Relaxed structures from a DFT study of an O vacancy holding one H in amorphous SnO2

They can include metastable forms and reference structures, such as a clean host or a free molecule. Learned potentials proposed many of the starting structures, and made any amorphous part.

A periodic cell (HO103Sn52, charge -1), relaxed in HSE06:
156
Lattice="12.6305 0 0 0 12.6305 0 0 0 12.6305" pbc="T T T"
O 1.073 1.304 0.08
Sn 12.076 4.66 0.13
Sn 8.538 5.659 0.067
Sn 4.491 6.369 0.133
O 3.727 1.064 0.216
Sn 2.721 2.858 0.291
O 0.516 11.04 0.286
O 9.287 1.433 0.416
O 6.188 11.727 0.382
H 10.093 8.053 0.507
Sn 5.641 0.951 0.853
O 6.75 5.273 0.939
O 1.154 3.994 0.981
Sn 1.201 7.649 0.962
Sn 8.896 12.239 0.957
O 3.729 4.703 1.121
O 5.873 2.91 1.18
O 12.304 6.339 1.258
O 2.367 9.272 1.359
O 5.116 9.608 1.364
O 11.369 3.643 1.726
O 9.565 5.779 1.729
O 8.081 10.538 1.72
O 4.746 7.014 1.964
O 12.362 8.836 2.025
O 2.278 11.931 2.028
Sn 10.76 7.445 2.051
O 7.529 0.514 2.212
O 2.595 2.286 2.282
O 10.347 11.711 2.329
Sn 6.132 10.973 2.419
O 8.496 3.517 2.549
O 2.222 6.98 2.474
Sn 1.036 10.393 2.474
O 4.934 0.068 2.609
Sn 0.635 3.074 2.72
Sn 6.626 4.2 2.661
Sn 3.779 8.628 2.776
O 9.194 8.44 2.895
Sn 3.352 5.484 2.976
O 0.341 1.185 3.112
Sn 10.289 4.408 3.247
Sn 3.087 0.682 3.323
O 10.207 1.764 3.532
Sn 9.213 10.383 3.484
Sn 8.292 1.789 3.627
Sn 11.363 0.228 3.815
O 2.062 4.249 3.814
O 5.089 4.851 3.768
O 7.456 5.971 3.91
O 10.585 6.458 3.884
O 2.15 9.31 3.912
O 5.01 9.898 3.867
O 6.5 2.549 3.988
O 12.582 11.179 4.013
O 12.169 4.056 4.097
O 7.362 10.914 4.09
O 4.004 7.196 4.388
Sn 8.868 7.331 4.656
O 4.021 1.863 4.77
Sn 5.79 6.498 4.867
O 1.223 6.579 4.94
O 9.915 11.701 4.902
O 2.411 12.262 4.887
O 9.434 4.061 4.972
O 9.414 9.242 5.203
O 6.927 8.141 5.259
O 7.956 1.151 5.545
Sn 0.912 4.757 5.477
Sn 1.703 8.322 5.64
Sn 6.314 10.071 5.557
O 5.46 12.056 5.553
O 12.02 0.657 5.71
Sn 5.891 1.419 5.712
O 1.332 2.722 5.957
Sn 0.581 11.707 6.018
Sn 3.648 11.533 6.334
O 1.925 10.274 6.374
Sn 3.283 2.739 6.508
O 2.809 4.767 6.539
O 9.035 6.385 6.454
O 0.036 8.272 6.622
O 5.328 3.088 6.708
O 5.593 5.838 6.714
Sn 9.698 10.639 6.681
Sn 10.062 4.437 6.784
O 12.1 4.369 6.838
O 4.773 9.838 6.799
O 11.699 10.784 7.023
O 3.818 0.796 7.105
O 2.994 7.86 7.123
O 7.622 10.492 7.119
Sn 12.497 2.042 7.183
O 10.455 2.421 7.157
Sn 8.698 1.547 7.445
O 8.202 3.591 7.399
O 1.123 0.337 7.566
Sn 3.766 6.132 7.716
O 10.077 8.801 7.684
O 6.762 1.106 7.757
O 9.561 12.369 7.901
Sn 6.438 4.301 8.029
Sn 12.02 9.11 8.224
Sn 8.913 7.195 8.294
O 3.243 11.206 8.316
O 2.674 2.559 8.486
O 10.162 5.488 8.586
Sn 3.799 9.264 8.61
O 4.593 4.646 8.78
Sn 2.777 0.448 8.883
O 7.362 8.331 8.905
O 7.37 5.859 9.007
O 4.752 7.454 8.963
O 12.509 2.422 9.076
O 12.508 7.386 9.241
Sn 7.167 10.301 9.176
O 2.409 5.721 9.328
O 9.196 10.292 9.604
Sn 6.263 1.156 9.726
O 8.84 1.615 9.729
O 6.45 3.164 9.737
O 2.257 8.824 9.713
O 5.26 10.101 9.767
O 12.138 10.342 9.762
O 4.393 0.803 9.945
Sn 3.085 3.882 9.877
O 7.38 12.141 9.89
Sn 9.526 12.241 9.982
Sn 11.206 6.155 10.124
O 9.887 7.665 10.065
Sn 6.325 7.166 10.258
Sn 1.545 7.169 10.445
O 1.607 0.173 10.487
O 11.027 0.67 10.818
Sn 0.242 1.67 10.851
O 1.713 3.178 11.111
O 0.229 5.582 11.08
O 5.607 5.535 11.295
O 7.214 9.689 11.275
Sn 9.68 2.34 11.411
Sn 9.159 9.159 11.405
O 4.175 3.44 11.511
O 11.498 3.11 11.565
O 6.519 1.565 11.732
O 7.914 7.239 11.692
O 5.099 8.024 11.685
Sn 11.981 9.966 11.691
Sn 6.211 3.598 11.795
O 8.28 3.859 11.778
O 10.392 5.511 11.839
O 0.399 8.244 11.844
O 3.51 10.948 11.813
O 9.42 11.381 11.896
Sn 5.258 10.078 11.993
O 2.557 6.786 12.2
Sn 2.217 12.238 12.521

A periodic cell (HO103Sn52, charge +1), relaxed in r2SCAN:
156
Lattice="12.6305 0 0 0 12.6305 0 0 0 12.6305" pbc="T T T"
Sn 11.989 4.628 0.092
Sn 8.657 5.695 0.125
O 1.188 1.262 0.2
Sn 4.382 6.414 0.154
O 3.814 1.096 0.321
Sn 2.648 2.851 0.346
O 0.562 11.14 0.386
O 6.263 11.753 0.436
O 9.754 7.401 0.469
Sn 8.878 12.046 0.837
Sn 5.759 1.023 0.915
Sn 1.199 7.749 0.866
O 5.819 3.063 1.165
O 0.848 3.808 1.154
O 3.531 4.719 1.151
O 7.001 5.597 1.212
O 12.33 6.379 1.165
O 10.329 4.681 1.299
O 2.382 9.346 1.338
O 5.112 9.595 1.383
O 8.026 10.495 1.818
O 7.718 0.725 1.967
O 4.7 6.997 2.001
O 12.362 8.874 2.012
Sn 10.91 7.486 2.105
O 2.437 11.908 2.092
O 2.706 2.286 2.366
O 2.173 7.047 2.42
O 10.262 11.85 2.373
O 8.422 3.535 2.545
Sn 1.036 10.458 2.461
Sn 6.107 10.943 2.468
O 5.103 0.132 2.702
Sn 6.588 4.301 2.688
Sn 3.748 8.674 2.78
O 9.395 8.53 2.938
Sn 0.879 2.958 2.968
Sn 3.271 5.561 3.041
O 0.346 1.107 3.1
Sn 10.228 4.22 3.289
Sn 3.23 0.635 3.377
O 10.246 1.913 3.38
Sn 9.213 10.467 3.544
Sn 8.276 1.811 3.63
O 10.311 6.287 3.634
Sn 11.323 0.279 3.836
O 5.02 4.883 3.814
O 12.141 4.08 3.889
O 2.132 9.375 3.913
O 4.992 9.935 3.91
O 6.45 2.529 3.967
O 2.107 4.223 3.991
O 7.403 5.992 3.987
O 12.524 11.178 3.986
O 7.351 11.047 4.149
O 3.925 7.255 4.418
Sn 8.789 7.398 4.631
O 3.986 1.887 4.819
O 1.269 6.587 4.807
Sn 5.718 6.544 4.916
O 9.895 11.801 4.947
O 2.397 12.26 4.916
O 9.316 3.968 4.984
O 6.882 8.195 5.264
O 9.306 9.316 5.258
O 7.981 1.165 5.54
Sn 0.844 4.85 5.552
Sn 1.729 8.317 5.618
Sn 6.339 10.146 5.625
O 5.431 12.1 5.616
O 12.022 0.64 5.719
Sn 5.891 1.463 5.735
O 1.146 2.769 6.042
Sn 0.563 11.652 5.972
O 9.011 6.443 6.401
O 1.915 10.255 6.436
Sn 3.626 11.535 6.379
Sn 3.174 2.741 6.547
O 12.609 8.229 6.482
O 2.709 4.768 6.611
O 5.245 3.095 6.745
Sn 9.993 4.5 6.74
O 5.51 5.841 6.748
Sn 9.676 10.707 6.745
O 11.972 4.788 6.792
O 4.76 9.818 6.798
O 11.681 10.75 6.963
O 10.518 2.495 7.063
O 2.963 7.85 7.145
O 3.727 0.832 7.154
O 7.628 10.576 7.216
Sn 12.455 1.868 7.332
O 8.158 3.599 7.378
Sn 8.748 1.601 7.452
O 1.069 0.244 7.625
O 10.013 8.854 7.744
O 6.784 1.125 7.76
Sn 3.696 6.124 7.78
Sn 6.365 4.292 8.021
O 9.628 12.441 7.961
Sn 12.014 9.052 8.133
Sn 8.84 7.215 8.275
O 3.319 11.232 8.369
O 2.429 2.556 8.519
O 10.018 5.461 8.537
Sn 3.877 9.291 8.64
O 4.5 4.599 8.85
Sn 2.725 0.431 8.929
O 7.285 5.859 8.959
O 4.724 7.44 8.992
O 7.356 8.379 8.976
O 12.501 7.313 9.142
O 12.225 2.207 9.262
Sn 7.311 10.356 9.322
O 2.295 5.757 9.355
O 9.226 1.803 9.618
O 12.319 10.271 9.615
Sn 6.189 1.139 9.706
O 6.508 3.154 9.735
O 2.304 8.9 9.696
O 5.363 10.141 9.812
O 9.303 10.415 9.85
Sn 2.879 3.897 9.903
O 4.312 0.936 9.982
Sn 11.169 6.085 9.997
O 7.477 12.265 9.956
O 9.848 7.577 10.053
Sn 9.627 12.409 10.095
Sn 6.271 7.117 10.257
Sn 1.483 7.304 10.421
O 1.669 0.121 10.592
O 11.499 12.462 10.918
Sn 0.202 1.486 11.021
O 0.106 5.633 11.131
O 1.509 3.218 11.206
Sn 9.52 2.72 11.357
O 10.199 4.938 11.397
O 5.555 5.517 11.417
O 7.316 9.773 11.438
O 4.01 3.441 11.501
Sn 12.025 10.423 11.541
O 7.826 7.119 11.561
Sn 9.13 8.861 11.579
H 10.988 8.895 11.555
O 6.448 1.586 11.719
Sn 6.032 3.573 11.733
O 5.072 8.032 11.694
O 0.481 8.483 11.787
O 3.593 10.955 11.784
O 9.194 0.765 12.003
O 11.415 2.711 12
O 8.044 3.834 12.048
Sn 5.325 10.07 12.018
O 2.494 6.777 12.15
O 9.943 10.656 12.44
Sn 2.371 12.229 12.603

A periodic cell (HO103Sn52, charge +1), relaxed in HSE06:
156
Lattice="12.6305 0 0 0 12.6305 0 0 0 12.6305" pbc="T T T"
Sn 11.964 4.642 0.094
Sn 8.669 5.703 0.119
Sn 4.36 6.408 0.122
O 1.18 1.258 0.174
O 3.801 1.102 0.316
Sn 2.638 2.845 0.325
O 0.57 11.122 0.37
O 6.247 11.745 0.446
O 9.718 7.431 0.494
Sn 5.745 1.011 0.897
Sn 1.193 7.743 0.874
Sn 8.868 12.027 0.856
O 5.842 3.051 1.149
O 0.826 3.799 1.127
O 3.522 4.705 1.125
O 12.301 6.398 1.15
O 7.046 5.577 1.223
O 10.327 4.663 1.318
O 2.381 9.328 1.362
O 5.111 9.583 1.379
O 8.005 10.5 1.846
O 7.713 0.722 1.958
O 4.677 6.987 1.954
O 12.374 8.869 2.024
Sn 10.901 7.509 2.104
O 2.407 11.921 2.089
O 2.681 2.275 2.353
O 2.163 7.016 2.413
O 10.232 11.852 2.397
Sn 1.051 10.445 2.475
Sn 6.086 10.937 2.467
O 8.431 3.531 2.59
O 5.081 0.123 2.68
Sn 6.602 4.284 2.67
Sn 3.751 8.653 2.779
Sn 0.869 2.974 2.945
Sn 3.291 5.548 3.005
O 9.428 8.559 2.979
O 0.307 1.143 3.093
Sn 10.231 4.239 3.311
Sn 3.225 0.641 3.371
O 10.224 1.902 3.427
Sn 8.265 1.791 3.62
O 10.296 6.307 3.615
Sn 9.186 10.478 3.568
Sn 11.319 0.279 3.838
O 5.045 4.887 3.769
O 12.145 4.087 3.878
O 2.134 9.343 3.916
O 4.989 9.923 3.897
O 6.446 2.507 3.954
O 2.101 4.24 3.961
O 7.413 6.01 3.994
O 12.541 11.196 3.979
O 7.327 11.052 4.155
O 3.952 7.225 4.373
Sn 8.787 7.406 4.645
O 3.982 1.883 4.826
Sn 5.729 6.534 4.908
O 1.268 6.59 4.852
O 2.41 12.261 4.904
O 9.35 4.016 5.014
O 9.9 11.788 4.958
O 6.865 8.196 5.262
O 9.257 9.327 5.28
O 7.978 1.195 5.542
Sn 0.863 4.842 5.548
Sn 1.724 8.321 5.633
Sn 6.339 10.143 5.63
O 5.431 12.109 5.626
O 12.03 0.636 5.713
Sn 5.893 1.464 5.726
Sn 0.56 11.651 5.973
O 1.161 2.774 6.059
O 9.03 6.473 6.418
O 1.919 10.269 6.405
Sn 3.624 11.544 6.372
O 12.624 8.259 6.514
Sn 3.185 2.734 6.556
O 2.719 4.756 6.616
O 5.255 3.08 6.748
O 5.503 5.819 6.725
Sn 10.015 4.512 6.769
O 11.986 4.778 6.774
O 4.759 9.839 6.792
Sn 9.67 10.71 6.753
O 11.674 10.758 6.968
O 10.524 2.498 7.087
O 2.995 7.846 7.117
O 3.717 0.825 7.151
O 7.623 10.568 7.229
Sn 12.462 1.862 7.317
O 8.175 3.61 7.403
Sn 8.752 1.611 7.45
O 1.079 0.248 7.606
O 6.801 1.144 7.763
Sn 3.705 6.124 7.773
O 10.017 8.872 7.759
Sn 6.37 4.291 8.019
O 9.609 12.442 7.962
Sn 12.007 9.068 8.148
Sn 8.849 7.23 8.286
O 3.304 11.22 8.351
O 2.475 2.55 8.526
O 10.045 5.502 8.547
Sn 3.89 9.289 8.628
O 4.508 4.608 8.842
Sn 2.732 0.42 8.923
O 7.281 5.869 8.942
O 4.748 7.442 8.966
O 7.37 8.38 8.996
O 12.264 2.184 9.24
O 12.493 7.333 9.165
Sn 7.304 10.356 9.331
O 2.316 5.762 9.364
O 9.234 1.79 9.64
O 12.339 10.261 9.63
Sn 6.196 1.138 9.695
O 6.493 3.15 9.73
O 2.332 8.864 9.677
O 5.36 10.133 9.809
Sn 2.89 3.9 9.896
O 9.286 10.423 9.874
O 7.473 12.264 9.943
O 4.335 0.878 9.958
Sn 11.163 6.123 10.031
O 9.846 7.609 10.068
Sn 9.617 12.404 10.091
Sn 6.276 7.112 10.25
Sn 1.481 7.305 10.423
O 1.675 0.132 10.581
O 11.484 12.46 10.914
Sn 0.203 1.484 11.002
O 0.1 5.625 11.129
O 1.529 3.202 11.189
Sn 9.499 2.67 11.391
O 10.204 5.002 11.439
O 5.568 5.512 11.43
O 7.298 9.768 11.442
O 4.017 3.436 11.487
Sn 12.023 10.417 11.543
O 7.828 7.115 11.553
Sn 9.11 8.869 11.591
H 10.991 8.914 11.581
O 6.44 1.584 11.709
Sn 6.035 3.566 11.725
O 5.071 8.021 11.676
O 0.495 8.474 11.794
O 3.596 10.959 11.819
O 9.185 0.736 12.02
O 11.4 2.732 11.953
O 8.056 3.836 12.019
Sn 5.313 10.056 12.022
O 2.487 6.782 12.146
O 9.914 10.642 12.458
Sn 2.357 12.228 12.601

A periodic cell (HO103Sn52, charge +1), relaxed in r2SCAN:
156
Lattice="12.6305 0 0 0 12.6305 0 0 0 12.6305" pbc="T T T"
O 1.147 1.33 0.115
Sn 12.063 4.593 0.104
O 3.805 1.103 0.245
Sn 4.408 6.458 0.178
Sn 2.688 2.876 0.29
Sn 8.541 5.671 0.298
O 0.569 11.194 0.345
O 6.259 11.741 0.346
Sn 8.99 11.955 0.714
Sn 5.75 0.997 0.803
Sn 1.142 7.815 0.809
O 1.141 4.042 1.008
O 5.82 2.999 1.109
O 3.682 4.771 1.141
O 6.736 5.474 1.105
O 12.296 6.392 1.167
O 2.346 9.396 1.274
O 5.09 9.644 1.307
O 11.331 3.54 1.663
O 8.075 10.454 1.697
O 7.748 0.63 1.847
H 8.995 8.623 1.765
O 9.715 5.858 1.94
O 4.748 7.085 2.013
O 2.412 11.964 2.044
O 12.382 8.862 2.074
O 2.604 2.323 2.288
O 2.202 7.083 2.309
O 10.287 11.855 2.304
O 8.408 3.511 2.433
Sn 1.048 10.497 2.443
Sn 6.092 10.978 2.387
Sn 11.123 7.325 2.481
O 5.081 0.159 2.615
O 9.465 8.57 2.625
Sn 0.665 3.096 2.747
Sn 6.51 4.243 2.67
Sn 3.737 8.706 2.712
Sn 3.223 5.573 3.017
O 0.297 1.207 3.071
Sn 10.229 4.15 3.229
Sn 3.178 0.725 3.314
Sn 8.194 1.733 3.483
Sn 9.227 10.509 3.495
O 10.147 1.91 3.59
Sn 11.329 0.316 3.816
O 4.99 4.919 3.809
O 5.024 9.932 3.841
O 6.413 2.528 3.873
O 2.026 4.237 3.876
O 7.39 6.07 3.919
O 2.16 9.415 3.863
O 12.115 4.141 4.045
O 7.356 11.057 4.036
O 12.525 11.216 3.95
O 10.639 6.729 4.274
O 3.883 7.298 4.406
O 1.272 6.611 4.707
O 3.986 1.937 4.758
Sn 8.785 7.305 4.82
O 9.33 4.328 4.936
Sn 5.692 6.593 4.86
O 9.902 11.784 4.907
O 2.398 12.297 4.859
O 9.345 9.277 5.094
O 6.889 8.211 5.285
O 7.923 1.194 5.434
Sn 0.809 4.88 5.497
O 5.439 12.105 5.53
Sn 1.785 8.315 5.555
Sn 6.335 10.165 5.556
O 12.018 0.623 5.698
Sn 5.854 1.468 5.715
Sn 0.572 11.653 5.948
O 1.168 2.812 6.019
Sn 3.629 11.557 6.311
O 1.935 10.265 6.368
Sn 3.183 2.794 6.486
O 2.724 4.821 6.528
O 0.06 8.203 6.464
O 8.874 6.395 6.587
O 5.266 3.149 6.671
O 5.529 5.892 6.707
O 4.761 9.845 6.745
Sn 9.672 10.686 6.728
Sn 10.059 4.602 6.763
O 10.537 2.578 6.924
O 12.024 4.887 6.869
O 11.678 10.711 6.915
O 3.799 0.863 7.081
O 2.969 7.887 7.127
O 7.643 10.552 7.13
Sn 12.47 1.893 7.234
Sn 8.761 1.675 7.288
O 8.2 3.661 7.329
O 1.121 0.268 7.556
O 10.027 8.746 7.621
O 6.809 1.186 7.683
Sn 3.709 6.153 7.726
O 9.687 12.559 7.748
Sn 6.391 4.334 7.963
Sn 12.004 9.005 8.075
O 3.32 11.254 8.307
Sn 8.865 7.225 8.419
O 2.508 2.574 8.47
Sn 3.869 9.321 8.602
O 10.053 5.512 8.714
O 4.518 4.627 8.783
Sn 2.78 0.467 8.87
O 7.282 5.857 8.988
O 4.711 7.473 8.961
O 7.353 8.376 9.022
O 12.238 2.219 9.132
O 12.473 7.326 9.155
O 2.324 5.799 9.319
Sn 7.364 10.362 9.311
O 9.21 1.813 9.531
O 9.381 10.528 9.459
Sn 6.247 1.177 9.637
O 12.247 10.253 9.557
O 6.523 3.198 9.694
O 2.299 8.943 9.702
O 5.383 10.161 9.771
O 4.384 0.887 9.934
Sn 2.915 3.937 9.85
O 7.515 12.293 9.871
Sn 9.705 12.438 9.853
Sn 11.147 6.226 10.2
Sn 6.227 7.092 10.234
O 9.892 7.787 10.197
Sn 1.474 7.327 10.385
O 1.693 0.157 10.522
O 11.538 12.541 10.776
Sn 0.234 1.557 10.89
O 1.537 3.229 11.103
O 0.164 5.655 11.139
Sn 9.45 2.578 11.336
O 5.438 5.524 11.335
O 4.033 3.405 11.443
O 7.391 9.829 11.391
Sn 12.095 10.539 11.454
O 7.783 6.961 11.601
O 6.534 1.625 11.658
O 11.379 2.867 11.659
Sn 6.047 3.618 11.708
O 5.129 8.061 11.691
O 3.564 10.982 11.739
O 0.242 8.513 11.754
O 9.243 0.66 11.913
O 10.294 5.327 11.865
Sn 9.014 8.697 11.913
Sn 5.312 10.114 11.933
O 8.12 3.865 11.997
O 2.492 6.914 12.126
O 10.164 10.585 12.236
Sn 2.35 12.277 12.551

A periodic cell (HO103Sn52, charge +1), relaxed in HSE06:
156
Lattice="12.6305 0 0 0 12.6305 0 0 0 12.6305" pbc="T T T"
O 1.163 1.332 0.092
Sn 12.044 4.617 0.091
Sn 4.397 6.434 0.113
Sn 8.507 5.7 0.157
O 3.811 1.12 0.269
Sn 2.677 2.872 0.277
O 0.623 11.204 0.393
O 6.147 11.745 0.416
Sn 5.757 1.007 0.837
Sn 1.176 7.83 0.839
Sn 9.093 12.081 0.818
O 1.11 4.015 0.981
O 5.86 3.005 1.097
O 3.662 4.753 1.073
O 6.757 5.475 1.064
O 12.286 6.437 1.095
O 2.375 9.389 1.35
O 5.123 9.582 1.341
H 9.028 8.86 1.624
O 11.311 3.679 1.7
O 9.669 5.974 1.741
O 8.084 10.596 1.71
O 7.806 0.729 1.869
O 4.674 7.045 1.951
O 12.408 8.879 2.085
O 2.427 11.977 2.074
O 2.604 2.333 2.289
Sn 11.049 7.407 2.297
O 2.148 7.048 2.363
Sn 6.071 10.976 2.393
O 10.329 11.892 2.401
O 8.481 3.608 2.484
O 9.491 8.7 2.468
Sn 1.086 10.505 2.508
Sn 6.564 4.253 2.624
O 5.096 0.177 2.653
Sn 0.669 3.132 2.744
Sn 3.741 8.673 2.756
Sn 3.283 5.565 2.936
O 0.301 1.254 3.061
Sn 3.188 0.747 3.326
Sn 10.265 4.374 3.251
Sn 8.276 1.828 3.521
Sn 9.217 10.531 3.498
O 10.201 1.921 3.6
O 5.041 4.916 3.739
O 2.054 4.294 3.823
O 5.001 9.931 3.85
Sn 11.372 0.355 3.854
O 6.481 2.566 3.874
O 7.414 6.07 3.923
O 2.145 9.365 3.908
O 10.537 6.603 4.028
O 7.34 10.975 4.05
O 12.564 11.262 3.992
O 12.152 4.165 4.06
O 3.929 7.249 4.362
O 4.042 1.922 4.765
Sn 8.778 7.284 4.813
O 1.212 6.61 4.857
Sn 5.708 6.553 4.858
O 9.897 11.748 4.947
O 2.417 12.316 4.866
O 9.378 4.275 4.969
O 9.4 9.207 5.019
O 6.884 8.184 5.301
O 7.94 1.194 5.451
Sn 0.89 4.814 5.494
Sn 1.696 8.339 5.616
Sn 6.308 10.136 5.566
O 5.453 12.095 5.553
O 12.023 0.678 5.726
Sn 5.893 1.454 5.68
O 1.289 2.749 5.935
Sn 0.562 11.715 6.017
Sn 3.627 11.568 6.306
O 1.898 10.293 6.361
Sn 3.244 2.763 6.504
O 12.614 8.232 6.53
O 2.755 4.787 6.553
O 8.983 6.395 6.558
O 5.302 3.111 6.677
O 5.527 5.855 6.69
O 4.734 9.857 6.74
Sn 9.675 10.657 6.678
Sn 10.05 4.455 6.802
O 12.094 4.422 6.867
O 10.461 2.442 6.985
O 11.676 10.743 6.959
O 3.793 0.846 7.095
O 2.971 7.879 7.1
O 7.642 10.498 7.133
Sn 12.492 2.062 7.209
Sn 8.722 1.564 7.364
O 8.18 3.594 7.355
O 1.098 0.347 7.572
O 6.781 1.131 7.698
Sn 3.715 6.153 7.724
O 9.977 8.843 7.673
O 9.584 12.389 7.878
Sn 6.39 4.307 7.969
Sn 11.961 9.04 8.139
O 3.26 11.245 8.281
Sn 8.85 7.194 8.375
O 2.542 2.581 8.468
O 10.09 5.427 8.63
Sn 3.829 9.315 8.578
O 4.526 4.63 8.775
Sn 2.753 0.46 8.861
O 4.723 7.48 8.926
O 7.284 5.86 8.956
O 7.369 8.374 9.027
O 12.288 2.282 9.128
O 12.474 7.33 9.161
O 2.348 5.809 9.34
Sn 7.263 10.357 9.305
O 9.221 1.749 9.55
Sn 6.21 1.147 9.647
O 2.252 8.918 9.644
O 6.499 3.16 9.683
O 5.305 10.151 9.732
O 12.089 10.235 9.655
Sn 2.922 3.94 9.841
O 7.489 12.272 9.848
O 4.359 0.838 9.926
O 9.247 10.402 9.892
Sn 9.671 12.366 9.963
Sn 11.164 6.14 10.116
O 9.891 7.652 10.065
Sn 6.231 7.111 10.219
Sn 1.456 7.329 10.404
O 1.685 0.155 10.522
O 11.531 12.563 10.789
Sn 0.244 1.566 10.869
O 1.56 3.222 11.092
O 0.157 5.641 11.114
Sn 9.48 2.59 11.308
O 5.49 5.513 11.318
O 4.037 3.41 11.429
O 7.212 9.833 11.389
Sn 12.12 10.575 11.543
O 7.798 7.067 11.568
Sn 9.056 8.926 11.632
O 6.487 1.599 11.657
O 11.39 2.844 11.697
Sn 6.042 3.588 11.689
O 5.071 8.035 11.652
O 10.281 5.263 11.762
O 0.307 8.556 11.787
O 3.525 10.953 11.784
O 9.212 0.696 11.927
O 8.112 3.848 11.938
Sn 5.258 10.087 11.974
O 2.481 6.917 12.131
O 10.26 10.729 12.407
Sn 2.364 12.297 12.577

A periodic cell (HO103Sn52, charge +1), relaxed in r2SCAN:
156
Lattice="12.6305 0 0 0 12.6305 0 0 0 12.6305" pbc="T T T"
Sn 11.975 4.632 0.073
O 1.159 1.175 0.205
O 3.814 1.13 0.255
Sn 2.646 2.848 0.333
Sn 8.12 5.657 0.298
Sn 4.431 6.344 0.273
O 0.664 11.049 0.329
O 6.016 11.811 0.506
O 11.902 6.582 0.759
Sn 5.744 1.123 0.943
Sn 1.163 7.592 0.875
O 0.992 3.9 0.974
O 5.765 3.159 1.123
O 3.587 4.699 1.236
O 6.379 5.809 1.264
O 2.432 9.168 1.346
Sn 9.216 0.282 1.36
O 9.551 6.135 1.463
O 5.392 9.531 1.509
O 11.101 3.729 1.635
O 8.265 11.142 1.731
Sn 10.667 7.856 1.882
O 12.473 8.813 1.917
O 7.559 1.176 2.047
O 4.09 7.096 2.097
O 2.493 11.856 2.066
O 10.747 11.867 2.096
O 2.559 2.285 2.304
O 1.332 6.325 2.318
O 8.328 3.978 2.403
Sn 1.049 10.404 2.359
Sn 6.223 11.145 2.454
O 8.776 8.435 2.642
Sn 6.303 4.416 2.745
O 5.1 0.306 2.756
Sn 0.596 3.125 2.788
Sn 3.874 8.957 2.831
O 9.967 1.505 3.018
H 10.888 9.592 3.028
Sn 10.256 4.794 3.067
Sn 2.941 5.567 3.069
O 0.295 1.268 3.208
Sn 3.163 0.715 3.336
Sn 9.351 10.37 3.326
Sn 11.372 0.218 3.799
Sn 8.356 2.366 3.754
O 10.464 6.697 3.75
O 2.097 9.341 3.822
O 4.757 5.115 3.891
O 4.941 10.32 3.928
O 0.036 11.204 3.944
O 2.007 4.016 4.005
O 12.083 4.298 3.982
O 7.24 6.011 4.005
O 6.464 2.876 4.095
O 7.459 10.878 4.053
Sn 8.681 7.446 4.536
O 4.064 7.84 4.602
O 9.462 3.924 4.728
O 4.016 1.93 4.804
O 9.921 11.732 4.809
O 1.869 6.423 4.854
O 2.461 12.305 4.911
Sn 5.603 6.668 4.977
O 9.38 9.251 5.134
O 6.878 8.228 5.335
O 8.01 1.332 5.492
Sn 0.83 4.823 5.514
Sn 2.021 8.289 5.553
Sn 6.399 10.195 5.586
O 11.99 0.505 5.735
Sn 5.916 1.533 5.729
O 5.585 12.167 5.676
Sn 0.668 11.574 5.894
O 1.063 2.764 6.141
O 8.963 6.394 6.333
Sn 3.734 11.561 6.341
O 0.249 8.1 6.41
O 2.083 10.227 6.364
Sn 3.135 2.711 6.512
Sn 10.015 4.531 6.615
Sn 9.769 10.637 6.608
O 2.693 4.699 6.691
O 11.928 5.053 6.711
O 5.243 3.098 6.791
O 5.504 5.86 6.775
O 4.875 9.873 6.827
O 11.776 10.606 6.867
O 10.558 2.535 6.994
O 3.775 0.832 7.138
O 3.08 7.841 7.207
O 7.734 10.524 7.206
Sn 12.447 1.703 7.316
O 8.189 3.64 7.269
Sn 8.798 1.617 7.429
O 1.136 0.137 7.567
O 6.851 1.136 7.747
O 10.079 8.775 7.689
Sn 3.711 6.076 7.818
O 9.701 12.426 7.925
Sn 6.396 4.315 7.992
Sn 12.116 8.899 8.02
Sn 8.893 7.17 8.238
O 3.385 11.23 8.35
O 2.393 2.482 8.491
O 10.023 5.424 8.52
Sn 3.884 9.284 8.628
Sn 2.749 0.403 8.909
O 4.547 4.577 8.895
O 7.306 5.911 8.956
O 4.758 7.44 9.037
O 12.535 7.211 9.105
O 12.082 1.801 9.241
O 7.571 8.408 9.23
O 2.317 5.701 9.339
Sn 7.288 10.424 9.275
O 9.214 1.825 9.628
O 2.269 8.867 9.642
O 12.114 10.079 9.602
Sn 6.229 1.152 9.677
O 6.586 3.162 9.695
O 5.387 10.095 9.804
O 4.338 0.995 9.941
Sn 2.873 3.827 9.854
O 7.549 12.302 9.931
Sn 11.2 5.996 9.999
O 9.308 10.445 9.953
O 9.94 7.542 10.072
Sn 9.702 12.458 10.06
Sn 6.268 7.136 10.293
Sn 1.523 7.234 10.407
O 1.687 0.009 10.565
Sn 0.21 1.363 11.039
O 0.175 5.503 11.046
O 1.562 3.016 11.106
O 11.43 12.241 11.098
Sn 9.569 2.845 11.329
Sn 9.008 8.874 11.289
O 5.673 5.528 11.421
O 3.975 3.555 11.503
O 10.199 4.891 11.461
O 7.298 9.893 11.48
Sn 12.175 10.203 11.54
Sn 5.97 3.543 11.647
O 6.434 1.588 11.697
O 7.88 7.189 11.711
O 0.5 8.401 11.745
O 11.497 2.711 11.807
O 5.143 8 11.814
O 3.587 10.842 11.815
O 9.27 0.948 12.11
O 7.966 3.864 12.067
O 2.541 6.731 12.134
Sn 5.351 10.058 12.113
O 10.491 9.248 12.556
Sn 2.424 12.214 12.585
